DFT results

Within DFT-r2SCAN, substitutional As on the Si site (As_Si) in Pd₄Zr₃Ge₂Si₂ (C2/m) (1-in-6 replacement) is found to have a ΔE_sub of 0.57 eV.
Within r2SCAN+rVV10+SOC, an atomically thin sheet of ordered HfS₁.₄Se₀.₆ (Cm) (1 layer thick) (remark: doubtful: it includes the strain energy of another functional's geometry) is found to have a ΔH_f of -1.71 eV per atom.
The (001) surface of Au₂RbPSe₄ (I222) (film thickness 13.1 Å) was studied in HISS, where its E_vac − E_VBM equals 6.12 eV.
Within DFT (LDA), Zn₂BaSb₂ (P-3m1) is found to have an average DOS within approximately ±0.2 eV of the Fermi level of 0.058 states/eV per atom.
Within v2-sregTM, the (101) surface of Ru2PtGa3 (P4/mmm) (8.6 Å film) is found to have an average DOS within approximately ±0.2 eV of the Fermi level of 0.553 states/eV per atom.
A (0001) film of Pd3Ni (about 9 Å thick, with Pt for the outermost Pd) was studied in DFT (LDA), where its work function φ equals 5.80 eV.
Within mBEEF, Cr₈C₇P (C2) (remark: doubtful: it includes the strain energy of another functional's geometry) is found to have an alloy formation enthalpy from the Cmcm parent compounds CrP and CrC of 66.57 meV/atom.
Within HSE12s, the (10-11) surface of Pt2NiSi4 (R-3m) (9.7 Å film) is found to have a calculated band gap of 0.00 eV.
Within DFT-r2SCAN, SrCaCo4GaB3 (C2) is found to have a density of 5.628 g/cm3, a mean nearest-neighbor separation of 2.178 angstrom, a lattice parameter a of 5.731 angstrom, a unit-cell parameter b of 9.024 angstrom, a lattice constant c of 5.929 angstrom and a cell angle beta (conventional cell) of 116.4 degrees.
Ga₄RhSc₅ (P4/mmm) was studied in WC (remark: doubtful), where its average DOS within approximately ±0.2 eV of the Fermi level equals 0.463 states/eV per atom.
The (010) surface of La6NO5 (C2/m) (10.9 Å film) was studied in HSEsol, where its calculated band gap equals 0.00 eV.
The (11-20) surface of Al₃BN₂P₂ (P3m1) (film thickness 6.6 Å) was studied in DFT-r2SCAN, where its E_vac − E_VBM equals 5.35 eV.
Within DFT-PBEsol, NaICl2 (P63/mmc) is found to have a calculated maximum gap around the Fermi energy of 1.312 eV and a calculated E_LUMO − E_HOMO of 1.312 eV.
Within r2SCAN+SOC, the (0001) surface of Ag₇Pd₂ (P-31m) (film thickness 20.8 Å) is found to have an average DOS within approximately ±0.2 eV of the Fermi level of 0.296 states/eV per atom.
Within r2SCAN+SOC, the (110) surface of InZnY₂ (Fm-3m) (film thickness 10.3 Å) (remark: doubtful) is found to have an average DOS within approximately ±0.2 eV of the Fermi level of 0.875 states/eV per atom.
Within DFT-r2SCAN, RuOs2Pd4 (C2/m) is found to have an atomic volume of 14.4 Å³ per atom.